Computed values

PBEsol+U gives Ni-site Te in nickelous oxide (NiO) in R-3m (sublattice concentration 1/14) a net spin magnetization integrated over the cell of 0.000 Bohr magnetons and a largest local magnetic moment (spin contribution) of 1.725 Bohr magnetons.

PBEsol predicts that a neutral N interstitial in Zr6FeGa2 in P-62m (27-atom cell, from the pure elements) has a defect formation enthalpy ΔHf of -2.72 eV.

LDA predicts that a (010)-oriented Ge5S2Se2Te surface in Cm (slab thickness = 7.8 Å) has a CBM depth below vacuum of 4.32 eV.

r2SCAN predicts that Se substituting for N in AgCNS in Pnnm (1 in 8) has a net spin magnetization integrated over the cell of 1 Bohr magnetons and a largest local magnetic moment (spin contribution) of 0.359 Bohr magnetons.

HISS+SOC gives a (10-10)-oriented ThNiAl surface in P-62m (slab thickness = 12.0 Å) a mean density of states in a window of roughly ±0.2 eV centred on EF of 0.450 states/eV per atom.

HSE06 predicts that a (100)-oriented film of TlHBr2 (slab thickness of about 7 Å, surface indexed in the ordered cell) has an E_vac − E_VBM of 6.57 eV.

PBEsol predicts that a (10-11)-oriented Y2Pd4Sn surface in R-3m (slab thickness = 11.6 Å) has an E_vac − EF of 3.32 eV.

rev-vdW-DF2 gives Zr5TaRu8AlGa in P2/m a mean density of states in a window of roughly ±0.4 eV centred on EF of 0.281 states/eV per atom.

LAK gives WCr5 in P-1 a mean density of states in a window of roughly ±0.4 eV centred on EF of 0.608 states/eV per atom.

MACE-MPA-0 (machine-learned potential) predicts that HfNbCSn in P6_3mc (remark: without LO-TO splitting) has an ω_max(Γ) of 489 cm^-1.

r2SCAN+rVV10 predicts that Ni-site Hf in fluorite-type nickel disilicide (sublattice concentration 1/8) has an energy of substitution of 3.03 eV.

PBEsol gives ScPdCu4 in F-43m a calculated band gap of 0.00 eV.

r2SCAN predicts that Mn-site vanadium in ScHfMn4 in F-43m (sublattice concentration 1/16) (remark: doubtful: it includes the strain energy of another functional's geometry) has an energy of substitution of -1.53 eV.

HSE06 gives a (11-20)-oriented Cd4ZnSe5 surface in R3m (slab thickness = 6.3 Å) a CBM depth below vacuum of 3.80 eV.

r2SCAN predicts that Sr3GeN3 in R-3 has an electron effective mass of 0.95 m0.

r2SCAN+rVV10 predicts that Mo-site Bi in epsilon-molybdic anhydride (Bi doping level: 12.5%) has a net spin magnetization integrated over the cell of 1 Bohr magnetons.